Simulation summary

MgSn(BO3)2 (R-3)
functional: DD-r2SCANH with spin-orbit coupling
excess of the least direct gap over the band gap by DD-r2SCANH: 0.09 eV

potassium iodate (R3c, No. 161)
functional: DD-r2SCANH with spin-orbit coupling
excess of the least direct gap over the band gap by DD-r2SCANH: 0.00 eV